Computed values

## wurtzite AlN with Sc on 33.3% of the cation sites, stress-free, one quasi-random Al32Sc16N48 cell, lowest unconstrained path found for polarization reversal in 48 formula units
r2SCAN+rVV10 results
volume per cation site (at the transition state): 23.20 Å³
c/a ratio (at the transition state): 1.508
theoretical band gap (at the transition state): 3.2 eV

## ZrO2 (polar orthorhombic, No. 29) doped with Y and Ta on 6.25% and 6.25% of the cation sites respectively, (001) epitaxial film, +2% biaxial strain, alloy modeled by one Zr28Y2Ta2O64 SQS
r2SCAN+rVV10 results
volume per cation site: 35.00 Å³
mean polar displacement of the anions from their fluorite sites: 0.257 Å
mean in-plane stress (positive if tensile): 7.7 GPa

## Hf-doped rocksalt GaN with Hf on 18.8% of cation sites and charge-compensating cation vacancies on 6.25%, stress-free, Ga36Hf9N48 SQS supercell, one configuration
r2SCAN+rVV10 results
volume per cation site: 19.98 Å³

## polar Pca2₁ phase of Hf0.5Zr0.5O2 with 3.12 cat.% Mg and compensating vacancies on 1.56% of O sites, on a (001) polar-phase template at -3% epitaxial strain, in its own energetically favored orientation, one Zr16Hf15MgO63 quasirandom configuration
r2SCAN+rVV10 results
volume per cation site: 32.93 Å³
mean in-plane stress (positive if tensile): -5.6 GPa

## Yb-substituted Pbca ZrO2 (antipolar orthorhombic), Yb/(all cations) = 18.8%, compensating O vacancy site fraction = 4.69%, stress-free, Zr26Yb6O61 SQS supercell, one configuration
r2SCAN+rVV10 results
remark: a more distorted form of the stress-free antipolar phase is lower
volume per cation site: 34.33 Å³

## layered hexagonal (held flat) GaN with Mg on 33.3% of the cation sites and Ta on 16.7% of the cation sites, stress-free, one quasi-random Ga24Mg16Ta8N48 cell
r2SCAN+rVV10 results
volume per cation site: 23.08 Å³
c/a ratio: 1.274

## scandium and niobium co-doped tetragonal-phase HfO2 (P42/nmc), at 12.5% and 12.5% of cation sites, respectively, stress-free, Hf24Sc4Nb4O64 SQS supercell, one configuration
r2SCAN+rVV10 results
volume per cation site: 32.93 Å³

## non-polar orthorhombic (Pbcn) HfO2 with La on 6.25% of the cation sites and compensating vacancies on 1.56% of the O sites, with the dopants filling adjacent cation planes in turn, normal to the polar phase's c axis, stress-free, Hf30La2O63 cell
r2SCAN+rVV10 results
volume per cation site: 36.65 Å³